With ωB97M-V/SMD//B3LYP-D4 with no outer waters, we obtain for aqueous [Ti(H2NSO3)(OH)3(H2O)2] (distorted octahedral, singlet, ligand bound by 1 amide N; ligand, in any protonation state: sulfamate) a Wiberg bond order from Ti to the ligand's amide N of 0.19, a WBI_min(Ti–OH) of 1.00, a WBI_max(Ti–OH) of 1.09, a min. Ti–O(aqua) Wiberg bond order (WBO) of 0.28 and a max. WBI(Ti–OH2) of 0.29.